{"compound": "fcc scandium", "system": "(111) face", "method": "DFT-PBE", "surface energy σ [J m-2]": 1.19}
{"compound": "C15 Ir2Sc", "space_group": "Fd-3m", "system": "(111) face", "method": "DFT-PBE", "surface energy σ [J m-2]": 2.08}
{"compound": "CoDySi3", "space_group": "I4mm", "system": "(112) face, spin-paired calculation", "method": "DFT-r2SCAN", "surface energy σ [J m-2]": 1.43}
{"compound": "tantalum oxide nitride", "space_group": "P2_1", "system": "(001) face", "method": "DFT-r2SCAN", "surface energy σ [J m-2]": 1.64}
{"compound": "calcium magnesium silicide", "space_group": "I4/mmm", "system": "(110) face", "method": "DFT-r2SCAN", "surface energy σ [J m-2]": 0.74}
{"compound": "inverse perovskite Ba3OSi", "system": "(120) face", "method": "r²SCAN+rVV10", "remark": "perhaps lowered by a distortion", "surface energy σ [J m-2]": 0.67}
{"compound": "MoN2", "space_group": "P-6m2", "system": "(10-10) surface", "method": "r²SCAN+rVV10", "remark": "may be polar", "surface energy σ [J m-2]": 3.14}
{"compound": "Br2Cs2I2Yb", "space_group": "Cmmm", "system": "(131) face", "method": "r²SCAN+rVV10", "surface energy σ [J m-2]": 0.31}
{"compound": "zirconium tritelluride", "space_group": "P2_1/m", "system": "(001) face", "method": "DFT-PBE", "surface energy σ [J m-2]": 0.02}
{"compound": "As2Ba2HgRu2", "space_group": "P4/mmm", "system": "(001) face", "method": "r²SCAN+rVV10", "surface energy σ [J m-2]": 0.66}
{"compound": "PPd8", "space_group": "I4/mmm", "system": "(411) face", "method": "DFT-r2SCAN", "remark": "perhaps lowered by a distortion", "surface energy σ [J m-2]": 1.17}
{"compound": "B2Ir2O", "space_group": "I4/mmm", "system": "(112) face", "method": "DFT-PBE", "surface energy σ [J m-2]": 0.97}
{"compound": "Ca2RhSi3", "space_group": "P6/mmm", "system": "(11-21) face", "method": "DFT-r2SCAN", "surface energy σ [J m-2]": 1.10}
{"compound": "BaHfSe3", "space_group": "P6_3/mmc", "system": "(10-10) face", "method": "DFT-PBE", "surface energy σ [J m-2]": 0.16}
{"compound": "MgAl2Se4", "space_group": "R-3m", "system": "(0001) surface", "method": "r²SCAN+rVV10", "surface energy σ [J m-2]": 0.13}
{"compound": "BCuMg2Ni5", "space_group": "P4/mmm", "system": "(001) face, spin-paired calculation", "method": "DFT-r2SCAN", "surface energy σ [J m-2]": 2.00}